Simulation summary

## RhSi3As2 (P1)
hybrid DFT (HSE06) results
remark: doubtful: the k-points may have missed a band edge, or a crossing of bands
calculated widest gap in the density of states around EF: 1.054 eV
calculated energy separation between the highest filled and lowest empty states: 1.054 eV

## In2Al5Sb7 (Imm2), neutral Al vacancy (site 2 of 3), 28 atoms/cell
hybrid DFT (HSE06) results
calculated widest gap in the density of states around EF: 0.683 eV
calculated energy separation between the highest filled and lowest empty states: 0.000 eV